Computed values

DFT-r2SCAN gives La2YO3 in P-3m1 (-2.4% biaxial strain in the (0001) plane) an a-axis lattice constant of 3.430 Å, a unit-cell edge length c of 9.220 Å, a ρ of 7.331 g/cm³, an average nearest-neighbor distance ⟨d_NN⟩ of 2.427 Å, a shortest O–neighbor distance in the first coordination shell of 2.316 Å and a first-shell O bond distance (max.) of 2.691 Å.